Calculated properties

Compound	System	Theory	Remark	Result
antimony at the coincidence interface joining Cu(111) to bcc Ta(110)	substituting on the most open Cu site, one solute atom per 0.78 nm², matched at 14:10 surface cells, rotated by 10.2°, Ta strained by 3.1% and -2.7%	r2SCAN	not checked against measurements; an idealized interface, with no sites tried inside the Ta	solute binding energy relative to a substitutional site in bulk Cu, negative if bound -0.64 eV
Al at the coincidence interface of Cu(111) with W(110)	substituting on the most compressed Cu site, one solute atom per 1.11 nm², matched at 10:8 surface cells, rotated by 5.3°, W strained by -0.3% and -2.3%	r2SCAN	not checked against measurements; an idealized interface, with no sites tried inside the W	solute binding energy relative to a substitutional site in bulk Cu, negative if bound 0.00 eV
Mo at the coincidence interface of Cu(111) with N-terminated TiN(111)	one solute atom per 0.66 nm², matched at 4:3 surface cells, rotated by 30°, TiN strained by -2.4% and -2.4%	RPBE	not checked against measurements; an idealized interface, with no sites tried inside the TiN; the two sides sheared, so it depends on the coverage	minimum segregation energy over all sites, relative to a substitutional site in bulk Cu (negative if bound) -1.89 eV
Zr at the Σ19 (331) symmetric tilt boundary about the [1-10] axis in fcc Cu	one solute atom per 1.11 nm²	RPBE	the same calculation in r2SCAN missed its lab check	minimum segregation energy over all sites, relative to a substitutional site in bulk Cu (negative if bound) -0.59 eV